First-principles data

formula  symmetry  functional  crystallographic density Dx [g/cm3]  formation energy ΔEcp relative to the most competing phases [meV atom⁻¹]  atomisation energy per atom [eV per atom]  density of states at the Fermi energy [per eV per atom]
intermetallic BaZnSn3  I4mm  r2SCAN meta-GGA  6.47  43  3.06  0.35
Ti4N5  I4/m  r2SCAN meta-GGA  4.74  43  6.47  0.22
intermetallic SrYCu10  Pmmm  r2SCAN meta-GGA  7.45  2  3.86  0.46
yttrium zirconium nitride (Y4ZrN5)  C2/m  r2SCAN meta-GGA  6.13  2  6.58  0.14